DFT results

Cs2Al2O(AsO4)2 in P-1 was studied in DFT (r2SCAN), where its mean Bader basin volume (Cs) equals 37.5 Å³, its mean Bader basin volume (Al) equals 3.5 Å³, its mean Bader basin volume (As) equals 7.7 Å³ and its mean Bader basin volume (O) equals 18.6 Å³. RhPd2PtGe2 in Pmc21 was studied in DFT (r2SCAN), where its mean Bader basin volume (Rh) equals 15.9 Å³, its mean Bader basin volume (Pd) equals 15.6 Å³, its mean Bader basin volume (Pt) equals 17.8 Å³ and its mean Bader basin volume (Ge) equals 12.1 Å³. Tl2InSbBr6 in R3 was studied in r²SCAN+rVV10, where its mean Bader basin volume (Tl) equals 34.2 Å³, its mean Bader basin volume (In) equals 28.6 Å³, its mean Bader basin volume (Sb) equals 21.8 Å³ and its mean Bader basin volume (Br) equals 37.2 Å³. Within DFT (r2SCAN), Cs(Cl2)(NO3)2 in P-1 is found to have a mean Bader basin volume (Cs) of 38.0 Å³, a mean Bader basin volume (N) of 5.7 Å³, a mean Bader basin volume (Cl) of 27.7 Å³ and a mean Bader basin volume (O) of 16.8 Å³. Ti2Ni5Ir in Pbam was studied in DFT (r2SCAN), where its mean Bader basin volume (Ti) equals 8.7 Å³, its mean Bader basin volume (Ni) equals 12.0 Å³ and its mean Bader basin volume (Ir) equals 17.9 Å³. Within DFT (r2SCAN), K5PaF9 in Cmc21 is found to have a mean Bader basin volume (K) of 19.0 Å³, a mean Bader basin volume (Pa) of 16.1 Å³ and a mean Bader basin volume (F) of 16.1 Å³. Within DFT (r2SCAN), LiPrPtSn in F-43m is found to have a mean Bader basin volume (Li) of 3.8 Å³, a mean Bader basin volume (Pr) of 20.7 Å³, a mean Bader basin volume (Pt) of 28.5 Å³ and a mean Bader basin volume (Sn) of 28.5 Å³. ZrCo6As4 in P-6m2 was studied in DFT (r2SCAN), where its mean Bader basin volume (Zr) equals 13.6 Å³, its mean Bader basin volume (Co) equals 11.1 Å³ and its mean Bader basin volume (As) equals 15.7 Å³. LaRu2Ga5 in Immm was studied in DFT (r2SCAN), where its mean Bader basin volume (La) equals 23.0 Å³, its mean Bader basin volume (Ru) equals 20.5 Å³ and its mean Bader basin volume (Ga) equals 16.5 Å³. Within DFT (r2SCAN), Y2Mg2Zn15 in R-3m is found to have a mean Bader basin volume (Y) of 16.9 Å³, a mean Bader basin volume (Mg) of 6.2 Å³ and a mean Bader basin volume (Zn) of 17.2 Å³. Within r²SCAN+rVV10, Be(H2PO2)2 in P41212 is found to have a mean Bader basin volume (Be) of 1.3 Å³, a mean Bader basin volume (H) of 9.8 Å³, a mean Bader basin volume (P) of 4.7 Å³ and a mean Bader basin volume (O) of 17.2 Å³. Within DFT (r2SCAN), Nb3IrN in Cmcm is found to have a mean Bader basin volume (Nb) of 13.6 Å³, a mean Bader basin volume (Ir) of 22.7 Å³ and a mean Bader basin volume (N) of 10.0 Å³. Within DFT (r2SCAN), MnRhPd6 in C2/m is found to have a mean Bader basin volume (Mn) of 10.8 Å³, a mean Bader basin volume (Rh) of 14.9 Å³ and a mean Bader basin volume (Pd) of 15.5 Å³. Ag5Al7 in Pm was studied in DFT (r2SCAN), where its mean Bader basin volume (Ag) equals 20.0 Å³ and its mean Bader basin volume (Al) equals 13.8 Å³. Within DFT (r2SCAN), CsRbCdSn in P21/m is found to have a mean Bader basin volume (Cs) of 45.1 Å³, a mean Bader basin volume (Rb) of 34.6 Å³, a mean Bader basin volume (Cd) of 40.1 Å³ and a mean Bader basin volume (Sn) of 57.5 Å³. Sr5In2Bi6 in Pbam was studied in r²SCAN+rVV10, where its mean Bader basin volume (Sr) equals 21.5 Å³, its mean Bader basin volume (In) equals 29.0 Å³ and its mean Bader basin volume (Bi) equals 49.5 Å³. Within DFT (r2SCAN), Sr3LaPd8 in R3m is found to have a mean Bader basin volume (Sr) of 17.6 Å³, a mean Bader basin volume (La) of 21.6 Å³ and a mean Bader basin volume (Pd) of 20.9 Å³. Within DFT (r2SCAN), Zr4InC2P in P-6m2 is found to have a mean Bader basin volume (Zr) of 13.6 Å³, a mean Bader basin volume (In) of 30.0 Å³, a mean Bader basin volume (C) of 15.4 Å³ and a mean Bader basin volume (P) of 21.9 Å³. Ba3LaTe4 in Cmmm was studied in r²SCAN+rVV10, where its mean Bader basin volume (Ba) equals 29.4 Å³, its mean Bader basin volume (La) equals 25.8 Å³ and its mean Bader basin volume (Te) equals 51.8 Å³. Within DFT (r2SCAN), La3YO6 in Ia-3 is found to have a mean Bader basin volume (La) of 20.0 Å³, a mean Bader basin volume (Y) of 13.5 Å³ and a mean Bader basin volume (O) of 17.0 Å³. Within DFT (r2SCAN), La3YSn12 in P4/mmm is found to have a mean Bader basin volume (La) of 22.9 Å³, a mean Bader basin volume (Y) of 17.3 Å³ and a mean Bader basin volume (Sn) of 29.1 Å³. Within DFT (r2SCAN), Sm3Ru in Pnma is found to have a mean Bader basin volume (Sm) of 26.4 Å³ and a mean Bader basin volume (Ru) of 33.5 Å³. Within r²SCAN+rVV10, Fr4ZnAs2 in R-3m is found to have a mean Bader basin volume (Fr) of 47.3 Å³, a mean Bader basin volume (Zn) of 24.4 Å³ and a mean Bader basin volume (As) of 48.8 Å³. Within r²SCAN+rVV10, Ag3ReBr6Cl2 in C2/m is found to have a mean Bader basin volume (Ag) of 19.5 Å³, a mean Bader basin volume (Re) of 14.7 Å³, a mean Bader basin volume (Br) of 31.3 Å³ and a mean Bader basin volume (Cl) of 27.2 Å³.